At the LAK on r²SCAN geometries level, an O atom (neighbours Zn at 1.92 Å (which has 4 O), Ga at 1.99 Å (5 O), In at 2.05 Å (4 O), Zn at 2.14 Å (5 O); 1.76 Å from the defect) at an O vacancy (charge +2; the missing O was bonded to 2 In and 2 Zn; nearest metals Zn at 1.6 Å, Zn at 1.9 Å, In at 2.5 Å, In at 2.6 Å and Ga at 3.0 Å) in amorphous InGaZnO4 quenched at 270 K/ps (remark: such values missed their lab check; a learned potential made the glass; includes a lasting rearrangement of the glass) shows a C_Q (e²qQ/h) of ¹⁷O of -2.29 MHz and a η_Q of 0.48.